## orthorhombic yttrium nickelate, (001) facet, 10.3 Å slab
r²SCAN results
surface energy: 1.56 J/m2

## BaPt$_{2}$Ga$_{2}$ (P4/nmm, No. 129)
MACE-MPA-0 (machine-learned potential) results
volume: 21.6 Å³/atom

## Y4PdNi (C2/c)
PET-OMat-S (machine-learned potential) results
lowest optical phonon at the zone centre (negative if imaginary): 31.54 cm⁻¹

## beta-MoGe2 (I4/mmm), Ta substituting for Mo, 1 in 9
HISS results
density of states within about 0.4 eV of the Fermi level: 0.162 states/eV per atom

## LaScAl$_{4}$ (F$\bar{4}$3m, No. 216), Zr$_\text{Sc}$ center, substituted fraction x = 1/4
r²SCAN results
lattice constant a: 7.865 Å
mean distance from the doped site to its 16 nearest neighbours: 3.284 Å
change in volume per atom: -0.413 %

## MnHfSb$_{2}$ (P$\bar{3}$m1, No. 164)
BLYP results
remark: doubtful: it includes the strain energy of another functional's geometry
formation energy: -0.07 eV/atom

## Y$_{2}$CI$_{2}$ (R$\bar{3}$m, No. 166), ultrathin sheet, 1 monolayer
rVV10 results
electron affinity: 4.69 eV

## MgAg$_{2}$Cu (Fm$\bar{3}$m, No. 225)
MACE-MPA-0 (machine-learned potential) results
formation energy: -0.08 eV/atom

## Y$_{2}$ScRh$_{3}$ (Cmmm, No. 65), (100) facet, 9.4 Å slab
r2SCAN+SOC results
work function: 3.72 eV

## FeCo2Al3 (P4/mmm)
r²SCAN results
lattice constant a: 2.820 Å
lattice constant c: 8.577 Å
density: 6.200 g/cm³
mean distance to the nearest neighbour: 2.451 Å
shortest distance between two atoms: 2.442 Å

## CoAgAl$_{2}$ (Fm$\bar{3}$m, No. 225), neutral Al$_\text{Ag}$ center, 32-atom host supercell, chemical potentials taken from the elemental phases
GGA-PBEsol results
formation energy: -0.01 eV

## Na$_{2}$SrSnI$_{6}$ (R3, No. 146), Cs$_\text{Na}$ center (site 2 of 2), substituted fraction x = 1/6
GW (G0W0 from PBEsol) results
theoretical widest gap near the Fermi level: 4.169 eV
theoretical gap between filled and empty levels: 4.169 eV

## RbAgC2 (P4/mmm), (110) surface, 12.6 Å film
r²SCAN results
surface energy: 0.16 J/m2

## tetradymite-type Sb$_{2}$SeTe$_{2}$, Li$_\text{Sb}$ center, substituted fraction x = 1/14
optB88-vdW results
remark: doubtful: it includes the strain energy of another functional's geometry
substitution energy: -0.66 eV

## Ca$_{2}$Mg$_{3}$Y (P4/mmm, No. 123)
PET-OMat-S (machine-learned potential) results
elastic constant C44: 26.27 GPa
Poisson's ratio (Hill average): 0.275
longitudinal speed of sound in a polycrystal: 4.610 km/s
transverse speed of sound in a polycrystal: 2.567 km/s
elastic Debye temperature: 274.5 K

## Zr$_{6}$Ti$_{12}$O (R$\bar{3}$m, No. 166)
MACE-MPA-0 (machine-learned potential) results
shear modulus (Hill average): 29.52 GPa
Young's modulus (Hill average): 81.49 GPa
elastic constant C11: 154.3 GPa
elastic constant C12: 111.3 GPa
elastic constant C13: 79.83 GPa
elastic constant C33: 169.0 GPa

## LiVN$_{2}$ (I$\bar{4}$2d, No. 122), Hg$_\text{Li}$ center, substituted fraction x = 1/8
r²SCAN results
lattice constant a: 4.674 Å
lattice constant c: 8.482 Å
mean distance from the doped site to its 4 nearest neighbours: 2.240 Å
change in volume per atom: 3.063 %

## RbBaHgBi (F-43m)
HSE03 results
theoretical smallest direct gap: 1.273 eV
hole mass (harmonic mean over directions): 0.402 m_e

## MgNiSi (Pnma, No. 62), (010) facet, 4.0 Å slab
HSE12s results
work function: 3.72 eV

## PdSe$_{6}$Cl$_{2}$ (P2$_{1}$/c, No. 14), neutral Va$_\text{Se}$ center (site 3 of 3), 36-atom host supercell, chemical potentials taken from the elemental phases
HSE results
remark: doubtful: it includes the strain energy of another functional's geometry
formation energy: 0.61 eV

## BaAgGa$_{3}$ (I4mm, No. 107), (100) facet, 9.0 Å slab
HSEsol results
remark: doubtful
density of states within about 0.2 eV of the Fermi level: 0.523 states/eV per atom

## TiZrCN (R3m, No. 160), neutral Va$_\text{C}$ center, 28-atom host supercell, chemical potentials taken from the elemental phases
GGA-PBEsol results
formation energy: 1.05 eV

## Au$_{2}$SbTe (R$\bar{3}$m, No. 166), (11$\bar{2}$0) facet, 6.1 Å slab
GGA-PBEsol results
density of states within about 0.2 eV of the Fermi level: 0.426 states/eV per atom

## Y6MoO12 (R-3), Se substituting for O (next to 4 Y), 1 in 36
r²SCAN results
substitution energy: 5.92 eV